| compound | symmetry | functional | remark | net magnetization [μ_B/atom] |
|---|---|---|---|---|
| ordered K₀.₈₇₅Na₀.₁₂₅NbO₂F₂ | Pm, No. 6 | r2SCANh | - | 0.0 |
| Bi₂O₂Te | Amm2, No. 38 | r²SCAN | - | 0.0 |
| OS₁₅Sn₄Sr₁₂ | I4̄3m, No. 217 | r²SCAN | - | 0.0 |
| SrLa4Pb2GeBi | C2/m | r²SCAN | - | 0.0 |
| OSc | P6̄m2, No. 187 | r²SCAN | - | 0.0 |
| F₆InTl | Pmn2₁, No. 31 | r²SCAN | - | 0.0 |
| C₅Cl₄Hf₇ | P3̄m1, No. 164 | GGA-PBEsol | - | 0.0 |
| Ba2SiS4 | Pnma | r2SCAN+rVV10 | - | 0.0 |
| ScZrTi | P-6m2 | r²SCAN | the magnetic order is undecided | 0.0 |
| LiNbZn₆ | Fm3̄m, No. 225 | r²SCAN | the magnetic order is undecided | 0.0 |
| IrPt₂Se₅Te | Pnma, No. 62 | r²SCAN | - | 0.0 |
| AgAlCuSe₄Zn | I4̄, No. 82 | r²SCAN | - | 0.0 |
| Al₁₆Li₈N₃₂Nb₅V₃ | P1, No. 1 | SCAN | - | 0.0 |
| Dy2Mn2BeB7 | Pmc21 | r²SCAN | 4f moments left out | 0.0 |
| Ca₂F₂O₂ | C2/c, No. 15 | r2SCAN+rVV10 | - | 0.0 |
| C₄Na₅S₂ | Immm, No. 71 | r²SCAN | - | 0.0 |
| MoSiTc | Pnma, No. 62 | r²SCAN | - | 0.0 |
| ScIn3Ti2Se10 | C2/m | r2SCAN+rVV10 | - | 0.0 |
| Ba₅Bi₆O₁₈ | R3̄, No. 148 | r²SCAN | - | 0.0 |
| BrNbO₂ | Pnma, No. 62 | r2SCAN+rVV10 | - | 0.0 |
| HRh₂ | R3̄m, No. 166 | r²SCAN | the magnetic order is undecided | 0.4 |
| NaSr3Si4 | Pmm2 | r²SCAN | - | 0.0 |
| YTaB4 | Pbam | r²SCAN | - | 0.0 |
| Al₂NSiZr₅ | I4/mcm, No. 140 | r²SCAN | the magnetic order is undecided | 0.1 |
| Ba4Y3AgAl4O15 | Cmc21 | r²SCAN | - | 0.0 |
| AsNaO₆Te | P321, No. 150 | r2SCAN+rVV10 | - | 0.0 |
| In₅S₆ScSe₃ | P6₃cm, No. 185 | r2SCAN+rVV10 | - | 0.0 |
| Cs₂GeO₃ | C2/m, No. 12 | r²SCAN | - | 0.0 |
| Cs4Dy3BiSe2S6 | R-3m | r²SCAN | 4f moments left out | 0.0 |
| AlAs₃CdSi | Cc, No. 9 | r²SCAN | - | 0.0 |
| CaHg₂Sc | Fm3̄m, No. 225 | r²SCAN | - | 0.0 |
| B-type Lu₂O₃ | - | r²SCAN | - | 0.0 |